DFT results

* V5Mo4Rh (space group P4/mmm, no. 123), (101) surface plane, 5.9 Å film: DFT-PBEsol density of states within about 0.2 eV of the Fermi level 1.055 states/eV per atom
* Ti3Ni3GeSi2 (space group P-62m, no. 189), (10-10) surface plane, 21.0 Å film: DFT-HSE06 density of states within about 0.2 eV of the Fermi level 0.343 states/eV per atom
* AuSn2Sb (space group R-3m, no. 166), (11-20) surface plane, 8.4 Å film: DFT-PBEsol density of states within about 0.2 eV of the Fermi level 0.474 states/eV per atom
* HfZr2Cr2N5 (space group C2/m, no. 12), (001) surface plane, 9.8 Å film: DFT-PBEsol density of states within about 0.2 eV of the Fermi level 0.451 states/eV per atom, spin polarisation near the Fermi level 14.64 %
* SnSi4C2Ge3 (space group Imm2, no. 44): DFT-PBEsol (remark: doubtful) density of states within about 0.2 eV of the Fermi level 0.153 states/eV per atom
* AgCuAl (space group P21/m), (010) surface, 11.0 Å film: DFT-PBEsol (remark: doubtful) density of states within about 0.2 eV of the Fermi level 0.258 states/eV per atom
* Hf2NbGe (space group P4/mmm, no. 123): DFT-r2SCAN density of states within about 0.2 eV of the Fermi level 0.689 states/eV per atom, mean Fermi velocity 3.660 10⁵ m/s
* MnB (space group Cmcm, no. 63), (001) surface plane, 8.8 Å film: DFT (LDA) density of states within about 0.2 eV of the Fermi level 0.408 states/eV per atom, spin polarisation near the Fermi level -1.03 %, largest spin moment on one atom 3.106 μB
* LaZrSi (space group P4/nmm, no. 129), (100) surface plane, 4.3 Å film: DFT-r2SCAN density of states within about 0.2 eV of the Fermi level 1.576 states/eV per atom
* La6In2N, film, in (111) orientation,, about 12 Å thick (on the ordered crystal's own axes), with Fe for the outermost In: DFT-r2SCAN density of states within about 0.2 eV of the Fermi level 0.973 states/eV per atom, spin polarisation near the Fermi level 0.58 %, largest spin moment on one atom 3.275 μB
* Sc6Ga2N (space group Fm-3m, no. 225): HSEsol density of states within about 0.2 eV of the Fermi level 0.755 states/eV per atom
* Ni6Ge2Si (space group P-62m, no. 189), (10-10) surface plane, 5.6 Å film: optPBE-vdW density of states within about 0.2 eV of the Fermi level 0.619 states/eV per atom
* TiAl (space group Pmma, no. 51), (010) surface plane, 13.5 Å film: AM05 density of states within about 0.2 eV of the Fermi level 1.111 states/eV per atom
* MgLaZn2In (space group I-4m2, no. 119), (100) surface plane, 4.4 Å film: DFT-r2SCAN density of states within about 0.2 eV of the Fermi level 0.957 states/eV per atom
* Ir3Ni (space group I4/mmm, no. 139): HISS+SOC density of states within about 0.2 eV of the Fermi level 0.755 states/eV per atom, mean Fermi velocity 4.292 10⁵ m/s
* Sc5ZrRu6 (space group Immm, no. 71), (001) surface plane, 13.5 Å film: DFT-PBEsol density of states within about 0.2 eV of the Fermi level 0.697 states/eV per atom
* SrMgPt2Zn (space group I-4m2, no. 119), (100) surface plane, 8.3 Å film: DFT-PBEsol density of states within about 0.2 eV of the Fermi level 0.505 states/eV per atom
* CoNiCuAl3 (space group P4mm, no. 99), (110) surface plane, 6.1 Å film: DFT-PBEsol density of states within about 0.2 eV of the Fermi level 0.582 states/eV per atom, spin polarisation near the Fermi level -14.90 %
* ZrNiSi2 (space group Cmcm), (001) surface, 5.7 Å film: BEEF-vdW density of states within about 0.2 eV of the Fermi level 0.659 states/eV per atom
* Ta3W2Mo3 (space group Immm, no. 71): DFT-r2SCAN density of states within about 0.2 eV of the Fermi level 0.448 states/eV per atom
* Ti8Si (space group I4/mmm): DFT-HSE06 density of states within about 0.2 eV of the Fermi level 0.820 states/eV per atom
* TiPtSi2 (space group Pmn2_1, no. 31), (010) surface plane, 11.1 Å film: DFT-r2SCAN density of states within about 0.2 eV of the Fermi level 0.682 states/eV per atom
* Mg4Pt2GaGe (space group P-6m2, no. 187), (11-20) surface plane, 10.9 Å film: DFT-HSE06 (remark: doubtful) density of states within about 0.2 eV of the Fermi level 0.299 states/eV per atom
* Y4PdCu2Zn (space group R-3m, no. 166): SOGGA density of states within about 0.2 eV of the Fermi level 0.623 states/eV per atom